## PdZn7 (Fm-3m), Li substituting for Pd, 1 in 4
DFT (r2SCAN) results
lattice constant a: 7.647 Å
mean distance from the doped site to its 12 nearest neighbours: 2.700 Å
change in volume per atom: 0.403 %

## CsKAgSb (Ama2), (110) surface, 7.7 Å film
DFT (r2SCAN) results
surface energy: 0.42 J/m2

## chromium chloride CrCl3, ultrathin sheet
hybrid DFT (HSE06) results
magnetic moment: 0.75 μB/atom

## PbCdSnTe3 (Imm2), (100) surface, 8.8 Å film
DFT (LDA) results
remark: doubtful: it includes the strain energy of another functional's geometry
surface energy: 0.48 J/m2

## (010) ordered Ga0.4Al0.6As surface (Cm, no. 8), 8.0 Å thick
HSE03 results
theoretical smallest direct gap: 1.906 eV

## tin mercury sulfide Sn2HgS3 (I4/mmm, no. 139), (100)-oriented surface, 7.9 Å thick
DFT (r2SCAN) results
electron affinity: 3.53 eV

## Hf3Pt2PdZnIn2 (Amm2, no. 38)
SevenNet-l3i5 (machine-learned potential) results
formation energy: -0.76 eV/atom

## scandium cobalt nickel germanide ScCoNiGe2 (I-4m2, no. 119)
DFT (r2SCAN) results
density of states within about 0.4 eV of the Fermi level: 0.472 states/eV per atom
spin polarisation near the Fermi level: 8.26 %
largest spin moment on one atom: 1.104 μB

## Mg2Cd3S4Se (Imm2)
HSE03 results
theoretical band gap: 2.42 eV

## silver zinc indium sulfide AgZn3InS5 (P1, no. 1), Se on the S site (site 2 of 10), 1 out of 20
PET-OMat-S (machine-learned potential) results
substitution energy: 0.23 eV

## platinum silicide Pt4Si (P4/nmm, no. 129)
DFT (PBEsol) results
elastic constant C44: 71.57 GPa
Poisson's ratio (Hill average): 0.359
longitudinal speed of sound in a polycrystal: 4.480 km/s
transverse speed of sound in a polycrystal: 2.102 km/s
elastic Debye temperature: 284.5 K

## tin oxide SnO2 (P-3m1, no. 164), ultrathin sheet, 3L
r²SCAN+D3(BJ) results
electron effective mass: 0.29 m_e